First-principles data

crystal  space group  method  result
Ba₂CaB₂O₆  R3̄m  mBJ  theoretical electronic band gap 6.05 eV
Pd₃MgCu₂  P3̄m1  MS0  DOS near EF (about ±0.2 eV) 0.407 states/eV per atom